Calculated properties

| Crystal | Space group | Case | Theory | Remark | Result |
|---|---|---|---|---|---|
| CaGd2O4 | Pnma | calculated at 300 K | r2SCAN | - | median free path (heat carriers) 7.1 nm; median speed (heat carriers) 2.4 km/s; median lifetime (heat carriers) 3.3 ps |
| KPrS2 | R-3m | calculated at 300 K | r2SCAN+rVV10 | - | median speed (heat carriers along the best direction) 1.7 km/s; median lifetime (heat carriers along the best direction) 9.0 ps |
| NdScGe | I4/mmm | - | r2SCAN | - | mean phonon frequency (Nd) 99 cm-1; mean phonon frequency (Sc) 172 cm-1; mean phonon frequency (Ge) 140 cm-1 |
| Sr2Al2GeO7 | P2_1 | conduction electrons | HSE06 + spin-orbit coupling | - | Seebeck coefficient at 600 K (doping 1e+18 per cm³) -476 μV/K; Seebeck coefficient at 600 K (doping 1e+19 per cm³) -282 μV/K; Seebeck coefficient at 600 K (doping 1e+20 per cm³) -113 μV/K |
| Mn2CoSn | Imm2 | Sn 3d level, reference: white tin, in space group 141 | r2SCAN | - | binding energy from the Fermi level 485.12 eV; binding energy shift 0.22 eV; initial state part of the shift 0.05 eV; screening part of the shift 0.17 eV |
| ZnGeO3 | Pnma | calculated at 300 K | r2SCAN | - | cubic forces at classical thermal displacements percent of harmonic 13; four phonon percent of heat carrying phonons scattering 16; tunnelling percent of conductivity 11 |
| gamma-MnP4 | - | conduction electrons | HSE06 + spin-orbit coupling | - | Seebeck coefficient at 900 K (doping 1e+18 per cm³) -770 μV/K; Seebeck coefficient at 900 K (doping 1e+19 per cm³) -572 μV/K; Seebeck coefficient at 900 K (doping 1e+20 per cm³) -373 μV/K; Seebeck coefficient at 900 K (doping 1e+21 per cm³) -176 μV/K |
| ordered Ta0.5Nb0.5ON | C2/m | - | r2SCAN | - | electron Frohlich coupling 1.73; electron polaron binding 155 meV; electron polaron mass 1.7 m_e; mean longitudinal polar phonon 88 meV |
| Y2ScInS6 | R3 | - | r2SCAN | - | vibrational free energy (50 K) 36 meV/atom; vibrational free energy (100 K) 32 meV/atom; vibrational free energy (200 K) 16 meV/atom; vibrational free energy (298 K) -11 meV/atom; vibrational free energy (600 K) -136 meV/atom; vibrational free energy (1000 K) -361 meV/atom |
| alpha-ZrMo2O8 | - | - | r2SCAN+rVV10 | has imaginary modes; without LO-TO splitting | highest zone-center phonon frequency 1021 cm-1 |
| MgZnGeO4 | P4_122 | - | r2SCAN | - | static dielectric constant 9.3 |
| ZrSnTe | P4/nmm | - | r2SCAN | - | mean phonon frequency 134 cm-1; Debye temperature of the mean phonon frequency 256 K; widest phonon gap 0 cm-1; zero point energy 24.8 meV/atom; isochoric specific heat at 298 K 0.214 J/(g K) |
| CsTlBr4 | P2_12_12_1 | - | r2SCAN and r2SCAN+rVV10 | - | largest Pockels coefficient 5.07 pm/V; largest n3r 34.3 pm/V; largest n3r over the permittivity along the field 4.57 pm/V |
| ZrAsO4 | Cm | calculated at 600 K | r2SCAN | - | median free path (heat carriers) 9.9 nm; median speed (heat carriers) 2.8 km/s; median lifetime (heat carriers) 3.2 ps |
| In2TeSe2 | I41md | at 300 K | r2SCAN+rVV10 | - | frequency below which heat is carried (50%) 18 cm-1; frequency below which heat is carried (90%) 94 cm-1 |
| ScGeSe | P4/nmm | - | r2SCAN | - | electron phonon coupling lambda 0.57; three lowest branches share of lambda 33 %; superconducting temperature 2.2 K; superconducting temperature anisotropic 2.8 K; superconducting temperature by McMillan's formula 2.4 K; superconducting temperature by Allen and Dynes formula 2.4 K |